{"compound": "K₃InPu₂S₆", "space_group": "C2/m, no. 12", "method": "r²SCAN+rVV10", "effective mass of electrons [m_0]": 18.00}
{"compound": "Ti₈TaNb₆", "space_group": "R3̄, no. 148", "method": "r2SCAN", "remark": "metallic, and in good metals electrons carry most of the heat", "ratio of bulk to shear moduli (K/G)": 6.54, "speed of sound (longitudinal) [km s⁻¹]": 4.71, "transverse speed of sound [km s⁻¹]": 1.68, "Debye-averaged speed of sound [km s⁻¹]": 1.90, "ΘD [K]": 217, "minimum lattice contribution to the thermal conductivity [W/m·K]": 0.66}
{"compound": "YPt₂O₆", "space_group": "P3̄1m, no. 162", "method": "r2SCAN", "DOS at the Fermi level [per eV per atom]": 0.57}
{"compound": "BaEuF₅", "space_group": "C2/c, no. 15", "method": "r²SCAN shifted to the HSE06 gap", "photon energy at which the direct absorption coefficient reaches 1 μm⁻¹ [eV]": 5.32, "computed absorption edge offset above Eg [eV]": 0.02, "photon energy at which the direct absorption coefficient reaches 10 μm⁻¹ [eV]": 6.90, "direct contribution to the absorption coefficient at 589 nm [per μm]": 0.00, "η_max of an ideal 0.5 μm thick solar cell (direct transitions only) [%]": 0.0}
{"compound": "ScInIrO₆", "space_group": "P3̄1c, no. 163", "method": "r2SCAN", "linear pressure coefficient of Eg [meV/GPa]": -3.3, "computed hydrostatic deformation potential of the gap (dE_g/dlnV) [eV]": 0.54, "computed volume deformation potential of the minimum direct band gap [eV]": 0.65, "d(log moment)/d(log volume)": 0.23, "K [GPa]": 161}
{"compound": "La4SeS3", "space_group": "Pm-3m", "method": "r²SCAN+rVV10", "shortest La–S bond length [angstrom]": 2.96, "shortest La–Se bond length [angstrom]": 2.96}
{"compound": "Y₂Ni₃CuGa₄", "space_group": "P4̄m2, no. 115", "method": "r2SCAN", "ρλ figure of merit along the worst transport axis [×10⁻¹⁶ Ω m²]": 17.0}
{"compound": "TlIn₂NpO₈", "space_group": "Cmmm, no. 65", "method": "r2SCAN", "shortest Np–O bond length [angstrom]": 2.00, "shortest Tl–O bond length [angstrom]": 2.08, "shortest In–O bond length [angstrom]": 2.14}
{"compound": "La₆P₂TeS₃", "space_group": "C2/m, no. 12", "method": "r²SCAN+rVV10", "C11 [GPa]": 176, "C12 [GPa]": 26.9, "C13 [GPa]": 31.1, "C22 [GPa]": 133, "C23 [GPa]": 74.0, "C33 [GPa]": 126}
{"compound": "SrWNiP₂", "space_group": "I4̄m2, no. 119", "method": "r2SCAN", "ρλ figure of merit along the worst transport axis [×10⁻¹⁶ Ω m²]": 24.9}
{"compound": "MgTa4Ir5", "space_group": "P4/mmm", "method": "r2SCAN", "per-atom electron population of the occupied Ta(5d) states": 3.9, "centre of gravity of the occupied Ta 5d states with respect to the Fermi energy [eV]": -3.16, "per-atom electron population of the occupied Ir(5d) states": 8.0, "centre of gravity of the occupied Ir 5d states with respect to the Fermi energy [eV]": -3.36}
{"compound": "YbPd₅Al₂", "space_group": "I4/mmm, no. 139", "method": "r2SCAN", "DOS at the Fermi level [per eV per atom]": 0.85}
{"compound": "ScZrCo2", "space_group": "P4/mmm", "method": "r2SCAN", "mean atomic volume [Å³ per atom]": 16.0}
{"compound": "Ho₂Pt₉Ge₃", "space_group": "C2/c, no. 15", "method": "r2SCAN", "formation enthalpy [eV/atom]": -0.85}
{"compound": "MnFe", "space_group": "Imma, no. 74", "method": "r2SCAN", "mean atomic volume [Å³ per atom]": 12.8}
{"compound": "Ni₄O(PO₄)₂", "space_group": "P1̄, no. 2", "method": "r²SCAN+U", "per-atom electron population of the occupied Ni(3d) states": 8.2, "occupied Ni 3d band center relative to the valence band maximum [eV]": -2.84, "per-atom electron population of the occupied P(3p) states": 1.0, "occupied P 3p band center relative to the valence band maximum [eV]": -6.01, "per-atom electron population of the occupied O(2p) states": 5.1, "occupied O 2p band center relative to the valence band maximum [eV]": -3.64}
{"compound": "Y6PtBi2", "space_group": "P-62m", "method": "r²SCAN+rVV10", "mean Bader effective charge QB of Y [e]": 1.29, "mean Bader effective charge QB of Pt [e]": -3.46, "mean Bader effective charge QB of Bi [e]": -2.15}
{"compound": "B2 FeRh", "space_group": "Pm-3m", "method": "r2SCAN", "per-atom electron population of the occupied Fe(3d) states": 6.4, "centre of gravity of the occupied Fe 3d states with respect to the Fermi energy [eV]": -4.07, "per-atom electron population of the occupied Rh(4d) states": 8.4, "centre of gravity of the occupied Rh 4d states with respect to the Fermi energy [eV]": -3.37}
{"compound": "Gd₃TaO₇", "space_group": "P1̄, no. 2", "method": "r2SCAN", "average Bader volume of Gd [Å^3]": 14.6, "average Bader volume of Ta [Å^3]": 9.0, "average Bader volume of O [Å^3]": 14.1}
{"compound": "CrAt3", "space_group": "R-3", "method": "r²SCAN+rVV10 shifted to the HSE06 gap", "refractive index perpendicular to the c axis at 589 nm": 3.15, "c-axis refractive index at 589 nm": 2.84}
{"compound": "CaZnO₂", "space_group": "P3₁21, no. 152", "method": "r2SCAN", "linear pressure coefficient of Eg [meV/GPa]": 35.3, "computed hydrostatic deformation potential of the gap (dE_g/dlnV) [eV]": -3.96, "computed volume deformation potential of the minimum direct band gap [eV]": -3.95, "K [GPa]": 112}
{"compound": "La₂Rh₆GeB", "space_group": "Pmmn, no. 59", "method": "r2SCAN", "unscreened Drude plasma energy [eV]": 2.36, "minimum unscreened plasma energy over polarizations [eV]": 2.28, "first (lowest) plasmon energy [eV]": 12.01, "opaque-surface solar absorptance α_sol [%]": 44, "luminous transmittance T_lum for a 10 nm thin film [%]": 22, "hyperbolic spectral bandwidth Δ(ħω) [eV]": 0.00}
{"compound": "Fe2AlB2", "space_group": "Cmmm", "method": "r2SCAN", "Vzz at the Fe nucleus [×10²¹ V/m²]": -0.89, "quadrupole asymmetry parameter for iron": 0.12, "Vzz at the Al nucleus [×10²¹ V/m²]": -1.11, "quadrupole asymmetry parameter for aluminum": 0.59, "magnitude of the Al quadrupole coupling constant [MHz]": 3.92, "Al NQR frequency ν_NQR (highest line) [MHz]": 1.11}
{"compound": "La₄AuSeS₂", "space_group": "P2/m, no. 10", "method": "r²SCAN+rVV10", "L*": 63, "a* value": 20, "b*": 26, "C*ab": 33}
{"compound": "SrMg₂PtIn", "space_group": "I4mm, no. 107", "method": "r2SCAN", "mean atomic volume [Å³ per atom]": 24.8}
{"compound": "K₂TlAlF₆", "space_group": "R3̄, no. 148", "method": "r²SCAN shifted to the HSE06 gap", "photon energy at which the direct absorption coefficient reaches 1 μm⁻¹ [eV]": 6.36, "computed absorption edge offset above Eg [eV]": 0.06, "photon energy at which the direct absorption coefficient reaches 10 μm⁻¹ [eV]": 6.54, "direct contribution to the absorption coefficient at 589 nm [per μm]": 0.00, "η_max of an ideal 0.5 μm thick solar cell (direct transitions only) [%]": 0.0}
{"compound": "Cs₂KTbCl₆", "space_group": "Fm3̄m, no. 225", "method": "r²SCAN+rVV10 shifted to the HSE06 gap", "photon energy at which the direct absorption coefficient reaches 10 μm⁻¹ [eV]": 6.91, "direct contribution to the absorption coefficient at 589 nm [per μm]": 0.00, "η_max of an ideal 0.5 μm thick solar cell (direct transitions only) [%]": 0.0}
{"compound": "BaCuPuSe₃", "space_group": "Cmcm, no. 63", "method": "r²SCAN+rVV10", "formation enthalpy [eV/atom]": -1.72}
{"compound": "K3YNp2S6", "space_group": "C2/m", "method": "r²SCAN+rVV10 shifted to the HSE06 gap", "long-wavelength refractive index": 2.34, "optical dielectric constant": 5.49, "589 nm refractive index": 2.65, "long-wavelength birefringence": 0.365, "birefringence (λ = 589 nm)": 0.675, "photon energy at which the direct absorption coefficient reaches 1 μm⁻¹ [eV]": 1.78}
{"compound": "C₁₄H₁₂Br₂HgN₂O₄", "space_group": "C2/c, no. 15", "method": "HSE06", "computed bandgap [eV]": 4.35}
{"compound": "C₆H₁₈B₃Cl₆N₃Si₃", "space_group": "R3c, no. 161", "method": "r²SCAN+rVV10 shifted to the HSE06 gap", "refractive index perpendicular to the c axis at 589 nm": 1.69, "c-axis refractive index at 589 nm": 1.61}
{"compound": "Nb₂MoSn", "space_group": "P4₂/mmc, no. 131", "method": "r2SCAN", "real part of the dielectric function at 633 nm": 3.7, "imaginary part of the dielectric function at 633 nm": 26}